formula & symmetry & method & rate of change of the HSE06 band gap with pressure [meV per GPa] & HSE06 bandgap deformation potential dE_g/dlnV [eV] \\
\hline
Ba2 In1 Sb1 Se5 & Cmc21 & HSE06, on r2SCAN+rVV10's cells & -10 & 0.40 \\
HgF2 & Fm-3m & HSE06, on r2SCAN's cells & 2.0 & -0.21 \\
Ag1 Cl2 Rb1 & P4/nmm & HSE06, on r2SCAN+rVV10's cells & 116 & -2.57 \\
Ba2 Ga1 Sc1 Te5 & Cmc21 & HSE06, on r2SCAN+rVV10's cells & -57 & 1.88 \\
Ba4NI4Cl & I222 & HSE06, on r2SCAN+rVV10's cells & -194 & 3.82 \\